crystal; system; theory; remark; standard deviation of per-atom Zn 1s binding-energy shifts in the initial-state approximation [eV]; minimum minus mean Zn 1s binding energy in the initial-state approximation [eV]; maximum initial-state Zn 1s binding-energy shift relative to the mean over these atoms [eV]
amorphous indium zinc oxide with an atomic In:Zn ratio of 1:3; 54 Zn atoms, quenched, defect-free, sample ID 7; r²SCAN; "not checked against measurements; a learned potential made the glass"; 0.29; -0.66; 0.91
amorphous mixed oxide of indium, gallium and zinc in the atomic proportions 10:1:1; 6 Zn atoms, quenched, defect-free, sample ID 6; r²SCAN; "not checked against measurements; a learned potential made the glass"; 0.26; -0.51; 0.40